Lu<sub>2</sub>Ni<sub>2</sub>O<sub>7</sub> (space group Fd-3m) (temperature: 300, grain: 50) was studied in r²SCAN+U, where its c-axis lattice thermal conductivity at 300 K from the Boltzmann transport equation with r2SCAN+U equals 8.64 W/m-K and its ratio of polycrystalline (50 nm grains) to single-crystal lattice thermal conductivity at 300 K in r2SCAN+U equals 45 %.